DFT results

r²SCAN+rVV10//rev-vdW-DF2 gives NH2NH(ads) on O-precovered Ru(0001) with an O areal density of 5.9 × 10^14 cm⁻² (surface cell area 1.02 nm²) (remark: the same calculation in rev-vdW-DF2 missed its lab check on clean surfaces) an energy of formation from NH3(g) and H2(g) of 0.12 eV and a change in adsorbate binding energy from the clean surface (positive = weakened, negative = strengthened) of 0.06 eV.
HSE gives Cl interstitial in amorphous In-Ga-Zn-O (In:Ga:Zn = 5:1:3) (at a site where it rests at charge -1 as a chloride ion, with Cl bonded to Zn at 2.24 Å, Zn at 2.62 Å, In at 2.64 Å, Fermi level at the conduction band minimum, against ½Cl2) (remark: a learned potential made the glass; not checked against measurements; one site in one model; includes a lasting rearrangement of the glass) an energy of formation for charge state -1 of -0.62 eV.
r²SCAN gives F on O's site in amorphous InGaZnO4 (cooled at 270 K/ps) (at an O site originally bonded to Ga at 1.82 Å, In at 2.14 Å, In at 2.32 Å, Fermi level at the conduction band minimum, against ½F2 and ½O2) (remark: a learned potential made the glass; not checked against measurements; one site in one model) an energy of formation for charge state +1 of -1.19 eV.
r²SCAN+rVV10//rev-vdW-DF2 predicts that the CC(O)CHCO adsorbate on Co(0001) (remark: the same calculation in rev-vdW-DF2 missed its lab check) has a formation energy (gas-phase references: CH4, H2O, H2) of 7.26 eV.
DD-PBE0 gives an O vacancy holding one H in amorphous In-Zn oxide (In:Zn = 5:1) (mean over sites, Fermi level at the conduction band minimum, against ½O2 and ½H2) (remark: a learned potential made the glass; not checked against measurements) an energy of formation for charge state +1 of 2.70 eV.
rev-vdW-DF2 gives C adatom on Rh(111) precovered with 4.0 N atoms per nm² (surface cell area 1.01 nm²) (remark: this method missed its lab check on clean surfaces; the layer rearranges into a higher form than its reference, and a lower one may exist) an energy of formation from CH4(g) and H2(g) of 1.82 eV and a change in adsorbate binding energy from the clean surface (positive = weakened, negative = strengthened) of 0.43 eV.
optB88-vdW//rev-vdW-DF2 gives CH2C(CH2)C(CH2)CH2 on CsCl-type RuSi(110) terminated by both Ru and Si (remark: the same calculation in rev-vdW-DF2 missed its lab check) an energy of formation from CH4(g) and H2(g) of 5.85 eV.
optB88-vdW//rev-vdW-DF2 gives Ta(CH2)(CH3)2Cl2 adsorbed on Si-terminated TaSi2(10-12) (remark: the same calculation in rev-vdW-DF2 missed its lab check) a formation energy w.r.t. Ta(s) + CH4(g) + HCl(g) + H2(g) of -0.62 eV.
HISS predicts that a-In2O3 with interstitial F (site where it relaxes to a fluoride ion in the -1 charge state, d(F–In) = 2.13, 2.24, 2.63 Å, EF = EC, μ_F = ½E(F2)) (remark: a learned potential made the glass; not checked against measurements; one site in one model) has an energy of formation for charge state -1 of -3.95 eV.
HSE gives interstitial F in non-crystalline In-Ga oxide of metal ratio In:Ga = 1:2 (site where it relaxes to a fluoride ion in charge state -1, F coordinated to two Ga atoms at 1.87 and 2.00 Å, EF at the CBM, relative to ½F2) (remark: a learned potential made the glass; not checked against measurements; one site in one model) an energy of formation for charge state -1 of -2.60 eV.
r²SCAN+rVV10//rev-vdW-DF2 gives the ZnI adsorbate on Cu(111) (remark: the same calculation in rev-vdW-DF2 missed its lab check; some starts fell apart, so it may be short-lived) an E_form (ref. Zn(s), HI(g), H2(g)) of -1.66 eV.
r²SCAN predicts that Cl_O in amorphous In-Ga-Zn-O (In:Ga:Zn = 1:4:1) (on a threefold O site with Ga neighbors at 1.83, 1.92 and 2.15 Å in the pristine host, Fermi energy at the conduction band edge, with respect to ½Cl2 and ½O2) (remark: a learned potential made the glass; not checked against measurements; one site in one model; in a larger cell the conduction band may take its electrons; includes a lasting rearrangement of the glass) has an energy of formation for charge state -1 of 3.38 eV.
optB88-vdW//rev-vdW-DF2 gives BC adsorbed on Al/Co-terminated CoAl(110) (remark: the same calculation in rev-vdW-DF2 missed its lab check) a formation energy (gas-phase references: BH3, CH4, H2) of 1.32 eV.
r²SCAN+rVV10//rev-vdW-DF2 gives adsorbed Ni(cyclo-C(CHCH3)CHCHCHCH) on the (111) facet of nickel (remark: the same calculation in rev-vdW-DF2 missed its lab check) an E_form (ref. Ni(s), CH4(g), H2(g)) of 7.58 eV.
DD-PBE0 predicts that interstitial Cl in non-crystalline In-Zn oxide of metal ratio In:Zn = 1:1 (site optimized at q = -1 to chloride, Cl bound to Zn neighbors at 2.33 Å, 2.61 Å and 2.72 Å, εF at the CBM, Cl chemical potential from ½Cl2) (remark: a learned potential made the glass; not checked against measurements; one site in one model) has an energy of formation for charge state -1 of -0.62 eV.
optB88-vdW//rev-vdW-DF2 gives the SiHBr2 adsorbate on Mo(111) (remark: the same calculation in rev-vdW-DF2 missed its lab check; some starts fell apart, so it may be short-lived) a formation energy (gas-phase references: HBr, SiH4, H2) of -4.14 eV.
optB88-vdW//rev-vdW-DF2 predicts that Ti(CH3)Cp adsorbed on Si-terminated C54-TiSi2(111) (remark: the same calculation in rev-vdW-DF2 missed its lab check) has an E_form (ref. Ti(s), CH4(g), H2(g)) of 4.51 eV.
r²SCAN+rVV10//rev-vdW-DF2 gives cyclo-CH2CH2CH2CHCH2CH2CHCH adsorbed on the Al/Ir-terminated IrAl(110) surface (remark: the same calculation in rev-vdW-DF2 missed its lab check) an energy of formation from CH4(g) and H2(g) of 6.97 eV.
rev-vdW-DF2 predicts that CH2NCH on Mo/N-terminated β-Mo2N(001) (remark: this method missed its lab check; the program warned about an electronic state) has a formation energy (gas-phase references: CH4, NH3, H2) of 1.25 eV.
RPBE on r²SCAN geometries predicts that W vacancy in amorphous W64B20N16 (average over sites) (remark: not checked against measurements; a learned potential made the glass; sites were chosen for an easy hop of the host's atom) has a vacancy formation energy relative to bulk W of 1.80 eV.
optB88-vdW//rev-vdW-DF2 predicts that NH2NH adsorbed on W(110) (remark: the same calculation in rev-vdW-DF2 missed its lab check) has an energy of formation from NH3(g) and H2(g) of -0.54 eV.
RPBE//rev-vdW-DF2 predicts that the Ir(CH2CHCH2)2 adsorbate on Ir(111) (remark: the same calculation in rev-vdW-DF2 missed its lab check) has an E_form (ref. Ir(s), CH4(g), H2(g)) of 6.85 eV.
optB88-vdW//rev-vdW-DF2 predicts that adsorbed CH3N on silicon-terminated MoSi2(10-11) (hexagonal polymorph) (remark: the same calculation in rev-vdW-DF2 missed its lab check) has a formation energy (gas-phase references: CH4, NH3, H2) of 0.06 eV.
rev-vdW-DF2 gives a single O atom bound to the Ni/Si-terminated NiSi(111) slab already carrying 13.0 extra Si adatoms per nm² (surface cell area 1.16 nm²) (remark: this method missed its lab check on clean surfaces) an energy of formation from H2O(g) and H2(g) of -1.37 eV and a change in adsorbate binding energy from the clean surface (positive = weakened, negative = strengthened) of -0.09 eV.
HISS predicts that one added water molecule (whole or as two hydroxyls) in amorphous In-Zn oxide (In:Zn = 1:3) (at a site beside a void where it rests at charge 0 as two hydroxyls, with O bonded to Zn at 1.96 Å, Zn at 2.08 Å, Zn at 2.48 Å, and O bonded to Zn at 2.07 Å, In at 2.16 Å, Zn at 2.37 Å, Fermi level at the conduction band minimum, against water vapour) (remark: a learned potential made the glass; not checked against measurements, and a related check on crystals missed; without dispersion; one site in one model) has an energy of formation for charge state 0 of -1.09 eV.
HSE06 (relaxed in HSE06) gives substitutional Cl on the O site in amorphous In-Ga-O (In:Ga = 1:5) (O site with bonds to Ga (1.85, 1.86 Å) and In (2.18 Å) before defect formation, εF at the CBM, μ = ½E(Cl2) and ½E(O2)) (remark: a learned potential made the glass; not checked against measurements; one site in one model; includes a lasting rearrangement of the glass) an energy of formation for charge state -1 of 3.45 eV.
rev-vdW-DF2 predicts that PH adsorbed on Co/Si-terminated CoSi(100) (remark: this method missed its lab check; some starts fell apart, so it may be short-lived) has an energy of formation from PH3(g) and H2(g) of -1.14 eV.
HISS gives a near-interface O vacancy in Al2O3/4H-SiC(0001) (3.4 Å into the amorphous Al2O3 from interface 1, the Si face, (0001), of 4H-SiC against Al2O3, at a site bonded to 3 Al, Fermi level at the VBM of 4H-SiC, against O2 molecules) (remark: one site in one model; includes a wider rearrangement of the stack; not converged with the cell's size; a lower structure may be missing; not checked against measurements) a formation energy for a defect charge of +2 of 2.23 eV.
HSE06 (relaxed in HSE06) predicts that O interstitial in amorphous In-Ga-Zn-O (In:Ga:Zn = 3:2:1) (at a site where it rests at charge 0 as a peroxide ion, with O bonded to Zn at 2.10 Å, In at 2.13 Å, In at 2.37 Å, and O bonded to Ga at 2.08 Å, In at 2.27 Å, In at 2.58 Å, Fermi level at the conduction band minimum, against ½O2) (remark: a learned potential made the glass; not checked against measurements, and a related check on crystals missed; one site in one model) has an energy of formation for charge state 0 of 1.01 eV, an energy of formation for charge state -1 of 0.80 eV and an energy of formation for charge state -2 of -0.51 eV.
HSE predicts that interstitial O2 in a-InGaZnO with In:Ga:Zn = 2:1:3 (located by a void, where at net charge 0 it sits as triplet molecular O2, one end forming a 2.63 Å In–O bond and the other O free of metal bonds, electron chemical potential at the CBM, referred to gaseous O2) (remark: a learned potential made the glass; not checked against measurements, and a related check on crystals missed; without dispersion; one site in one model) has an energy of formation for charge state 0 of 1.88 eV, an energy of formation for charge state -1 of 1.19 eV and an energy of formation for charge state -2 of 0.52 eV.
rev-vdW-DF2 predicts that ring-C6 adsorbed on Al-terminated RuAl(100) (ring-C6: a ring of bare carbon atoms) (remark: this method missed its lab check) has an energy of formation from CH4(g) and H2(g) of 13.06 eV.
rev-vdW-DF2 gives CHOH adsorbed on the N/Ti termination of TiN(100) (remark: this method missed its lab check) a formation energy (gas-phase references: CH4, H2O, H2) of 2.08 eV.